Computed values

Q: What does HSE06 hybrid DFT give for ordered Cd0.5Mg0.25Zn0.25S0.75Te0.25 (Pm, No. 6) (remark: doubtful: it includes the strain energy of another functional's geometry)?
A: The mixing energy relative to Cd2Zn2S3Te and Cd2Mg2S3Te in the Pm structure is -21.02 meV/atom.